DFT results

H interstitial at the SiO$_{2}$/Si$_{0.5}$Ge$_{0.5}$(001) interface (Si$_{0.5}$Ge$_{0.5}$ strained to Si), 5.4 Å from interface 1 in a-SiO$_{2}$, bonded to 1 O for q = +1 and to 1 Si for q = -1 by HSE06 (remark: one site in one model; its depth differs with its charge; this method missed its lab check) → transition level above valence band of Si0.5Ge0.5 (+1/-1) 0.44 eV, transition level below conduction band of Si0.5Ge0.5 (+1/-1) 0.30 eV, transition level above valence band of amorphous SiO2 (+1/-1) 4.75 eV, transition level below conduction band of amorphous SiO2 (+1/-1) 2.72 eV